Crystal & Symmetry & System & Method & Remark & Result & experimental value \\
\hline
Nb10Sn7 & P-31m, trigonal & at the lattice parameters of Nb10Pb7 & PET-OMat-S (machine-learned potential) & - & bulk elastic modulus 76 GPa & - \\
Rh2CoGe & I4/mmm, tetragonal & - & LDA & without LO-TO splitting & highest Γ-point phonon frequency 265 cm-1 & - \\
K2BaPtO4 & I-4m2, tetragonal & - & r²SCAN & - & unit cell dimension a 6.300 angstrom; c-axis length 6.998 angstrom; ρ 5.675 g/cm³; mean NN distance 2.233 angstrom; shortest center-to-vertex distance in the K coordination polyhedron 2.526 angstrom; first-shell K bond distance (max.) 2.848 angstrom & - \\
UCuAs2 & P4/nmm, tetragonal & under biaxial strain of +1.5% in the (001) plane, other dimensions fixed & PBEsol & - & mean NN distance 2.696 angstrom; shortest center-to-vertex distance in the As coordination polyhedron 2.519 angstrom; first-shell As bond distance (max.) 2.964 angstrom & - \\
In2B4P3Sb3 & P3m1, trigonal & - & LDA & doubtful: it includes the strain energy of another functional's geometry & ΔHf 0.15 eV atom⁻¹ & - \\
HfZr2S3Se3 & R3, rhombohedral & uniaxial ε_[11-20] = -1.5%, ε⊥ = 0 & r2SCAN+D3(BJ) & doubtful & conduction-band effective mass 0.55 m_e & - \\
Ti2WMoS8 & Imm2, orthorhombic & - & LDA & - & mean atomic volume 17.2 Å³/atom & - \\
Ga2Al3AsSb4 & Cm, monoclinic & +2% [010] uniaxial strain & PBEsol & - & orientationally averaged effective hole mass (harmonic average) 0.101 m_e; strain-induced change in total energy 2.657 meV per atom; uniaxial stress (tension positive) 1.550 GPa & - \\
Mn3CoGa4 & P4/mmm, tetragonal & - & r²SCAN & doubtful & magnetic moment 1.15 μB/atom & - \\
PoPBr & P3m1, trigonal & - & vdW-DF-cx & - & mean atomic volume 27.0 Å³/atom & - \\
NaBi2NbSe6 & C2/m & - & r²SCAN & - & calculated smallest direct gap 0.294 eV & - \\
Sc2S2Se & R3m, rhombohedral & - & r2SCAN+D3(BJ) & - & orientationally averaged effective hole mass (harmonic average) 0.869 m_e; Voigt–Reuss–Hill shear modulus 24.73 GPa; Young's modulus E in the Hill approximation 61.72 GPa; elastic stiffness coefficient c11 121.4 GPa; elastic stiffness coefficient c12 30.70 GPa & - \\
rock-salt TaC & Fm-3m & +1.6% biaxial strain in the (001) plane & PBEsol & - & density of electronic states g(E) within roughly 0.2 eV on either side of the Fermi level 0.315 states/eV per atom; average Fermi velocity 9.533 10⁵ m/s; mean biaxial stress (tension positive) 13.04 GPa & - \\
Ba2NbIrO6 & Fm-3m, cubic & - & HSE06 & doubtful & conduction-band effective mass 0.38 m_e & - \\
Ti5Te4 & I4/m, tetragonal & -0.8% biaxial strain parallel to (100) & r²SCAN & - & c-axis length 3.727 angstrom; ρ 6.417 g/cm³; mean NN distance 2.792 angstrom; shortest center-to-vertex distance in the Ti coordination polyhedron 2.774 angstrom; first-shell Ti bond distance (max.) 2.964 angstrom; εzz (z normal to the (100) plane) 0.933 % & unstrained Ti5Te4 (Ti5Te4 type, I4/m): a = 10.16, c = 3.77 Å \\
MnWCo3 & Cc, monoclinic & at the lattice parameters of TaWCo3 & HSE06 & - & calculated bandgap energy 0.00 eV & - \\